Calculated properties

orthorhombic MgAlO₄B [Ccc2, no. 37]; DFT-r2SCAN; formation energy from the elements -2.93 eV atom⁻¹
rhombohedral BiAg₆F₁₂ [R3̄, no. 148]; DFT-r2SCAN; formation energy from the elements -1.52 eV atom⁻¹
defect chalcopyrite Al₂HgTe₄; DFT-r2SCAN; shear elastic modulus 18 GPa; Young's modulus (Y) 45 GPa
triclinic Ta₂Bi₄O₁₁ [P1̄, no. 2]; r2SCANh, of the electrons alone, at long wavelengths; birefringence δ 0.078; index of refraction 2.308